1. CaNiOS (Cmc21): HSE (remark: doubtful: it relaxed to a cell whose proportions differ from the given one's by over 8%) theoretical band gap E_g 0.00 eV
2. ordered GaP0.6Sb0.4 (R3m), on the lattice of In5P3Sb2: MS0 (remark: doubtful: the cell isn't fully relaxed) theoretical band gap E_g 0.00 eV